Formula; Symmetry; Case; Theory; Remark; Result
4H-silicon carbide; -; Be(C), 4H polytype, quasicubic carbon site, -2 charge state, defect density 1 × 10²⁰ cm⁻³, without phonon-electron scattering, orientational average; HSE06 (partly with r²SCAN force constants) + T-matrix and Boltzmann transport; "the same calculation in r2SCAN missed its lab check on dopants that give free carriers; the defect's scattering is probably a little low; the change in the bonds probably reaches beyond the atoms calculated"; "lattice thermal conductivity at 300 K (free paths limited by boundaries to 20 nm) 26.0 W/(m K); lattice thermal conductivity at 300 K (free paths limited by boundaries to 100 nm) 60.7 W/(m K); lattice thermal conductivity at 300 K (free paths limited by boundaries to 1000 nm) 136 W/(m K)"
Si(001)-(2×1) with H on the surrounding sites and one subsurface Ga atom right under the reaction site; -; reaction Si2H6(g) → SiH3* + SiH3* (dissociative adsorption) at the two atoms of one dimer (bare Si and bare Si), 2.36 nm² supercell; r²SCAN+rVV10; this method missed its lab check on barriers; "activation barrier (from the adsorbed state) 0.49 eV; transition-state energy (relative to the separated reactants) 0.04 eV; reverse barrier 1.96 eV; overall barrier (largest rise from any state to a later one) 0.49 eV"
β-Si3N4(0001) with 6.0 NH2 and 6.0 NH per nm²; -; "band of the Mo-C stretch of C bonded to Mo and O (the higher in wavenumber of 2 such; one mode per cell) at the reacting site after the step Mo(CO)6 → Mo(CO)5* + CO, 1.5 nm² cell"; rev-vdW-DF2; "not checked against measurements; the product may have lower forms"; infrared intensity (per cell, field normal to the surface) 0.1 km/mol
C-type scandium(III) oxide; -; Fᵢ, using elemental reference phases for the atomic chemical potentials; r²SCAN with HSE06 band edges; "a lower state may be missing; not checked against measurements"; "formation energy with Fermi level in mid gap -2.67 eV; most stable charge with Fermi level in mid gap -1 e"
subsurface interstitial N in stepped Ir(211); -; 1.4 × 10¹⁴ N atoms/cm², most stable position in the 2.15–4.3 Å depth range; RPBE on rescaled rev-vdW-DF2 geometries; the same calculation in rev-vdW-DF2 missed its lab check on pure metals; "absorption energy (N taken from gaseous NH3 minus 3/2 H2, negative if exothermic) 3.87 eV; energy relative to N on the surface 3.39 eV"
gaseous ZrF(NMe2)2; -; name: bis(dimethylamido)fluorozirconium; binary-encounter-Bethe (BEB) theory on Hartree-Fock orbitals with an ωB97M-V threshold; "not checked against measurements; Hartree-Fock's electronic state may differ from DFT's"; "electron-impact ionization rate coefficient (Maxwellian electrons, kT = 2 eV) 1.5e-15 m³/s; electron-impact ionization rate coefficient (Maxwellian electrons, kT = 3 eV) 7e-15 m³/s; electron-impact ionization rate coefficient (Maxwellian electrons, kT = 5 eV) 3.2e-14 m³/s; electron-impact ionization rate coefficient (Maxwellian electrons, kT = 10 eV) 1.5e-13 m³/s"
Gd-doped wurtzite AlN with Gd on 8.33% of cation sites; -; zero external stress, random alloy modelled by one Al₄₄Gd₄N₄₈ SQS; r²SCAN+rVV10; -; longitudinal sound speed along c at open circuit 9.61 km/s
substitutional Co atom in the top layer of Al(111); -; -; rev-vdW-DF2; "this method missed its lab check on pure metals; a lower magnetic state may have been missed"; substitution energy (Co taken from ferromagnetic solid Co, Al returned to solid Al) -0.22 eV
RuSi (ruthenium monosilicide); Pm3̄m, no. 221; unsupported nanowire of diameter 0.56 nm with its axis along [111], made, modeled as a periodic Ru₅Si₅ cell of 10 atoms; RPBE on rescaled r²SCAN geometries; not checked against measurements; "excess energy over the bulk crystal (0 K) 1.126 eV/atom; excess energy per nominal surface area (0 K) 1.99 J/m²"
bare silicon (001) surface with a 2×1 reconstruction; -; band of the bend of SiH bonded to three Si (2 modes per cell) at the reacting site after the step NH3(g) → NH2* + H* (at the two atoms of one dimer (bare Si and bare Si)), 2.4 nm² surface cell; r²SCAN+rVV10; the product may have lower forms; "harmonic wavenumber of the band's lowest mode 595 cm-1; harmonic wavenumber of the band's highest mode 622 cm-1"
reaction Ni(tmeda)* → Ni(CH3N(CH3)CH2CHN(CH3)CH3)* + H* on Ni(111); -; tmeda: tetramethylethylenediamine; r²SCAN+rVV10//rev-vdW-DF2; "the same calculation in rev-vdW-DF2 missed its lab check; the barrier may be too low, as DFT didn't follow the whole path"; activation barrier from the adsorbed reactant 1.69 eV
TiSi₂ (titanium disilicide); Fddd, no. 70; He bound to the Si vacancy; r²SCAN+rVV10 on rescaled r²SCAN geometries; not checked against measurements; "log10 of the vacancies per host atom needed to trap half of the He (100 °C) -36.9; log10 of the vacancies per host atom needed to trap half of the He (400 °C) -20.5; log10 of the vacancies per host atom needed to trap half of the He (800 °C) -12.9"
α-cristobalite SiO2(101) with 4.9 single silanols per nm²; -; "N atom (in C6H19GaHfN3O2; bonded to 2 C and Hf; one of 3 alike) of the adsorbed product of the step Ga-O-H* + Hf(NMe2)4 → Ga-O-Hf(NMe2)3* + HNMe2 (earlier: GaMe3 binds at O-H and loses Me as CH4, then H2O replaces the grafted group's Me with OH, releasing CH4 (twice)), coverage 0.61 per nm²"; r²SCAN+rVV10; the product may have lower forms; "bond length N-C 1.45 Å; bond length N-Hf 2.00 Å; height above the adsorbate-free surface's top heavy atom 2.2 Å"
amorphous In-Zn oxide (In:Zn = 5:1); -; O atom (bonded to 2 In and 1 Zn at 1.93 to 2.13 Å), defect-free, quenched sample 1; r2SCAN meta-GGA; "such values missed their lab check; a learned potential made the glass"; "quadrupole coupling C_Q of ¹⁷O 4.92 MHz; field-gradient asymmetry η 0.46"
ilmenite-structured DyAlO₃; -; space group R3̄, zero stress; r²SCAN+rVV10; "not checked against measurements; the ilmenite-type cell's phonons weren't tested"; "mean bond length of Dy 2.245 Å; effective coordination number of Dy 5.5; mean bond length of Al 1.938 Å; effective coordination number of Al 5.9"
amorphous In-Ga-Zn-O (In:Ga:Zn = 4:1:1); -; "O atom (bonded to 2 In and 1 Ga; 3.66 Å from the defect) at an O vacancy (charge 0; the missing O was bonded to 3 In and 1 Ga; nearest metals Ga at 1.5 Å, In at 1.8 Å, In at 2.3 Å, In at 2.8 Å and In at 3.8 Å)"; LAK on r²SCAN geometries; "such values missed their lab check; a learned potential made the glass"; quadrupole coupling C_Q of ¹⁷O 4.52 MHz